DFT results

RbAgB2F8 (Amm2) / PBEsol / mean nearest-neighbour (NN) distance of silver for a coordination number of 8 2.721 Å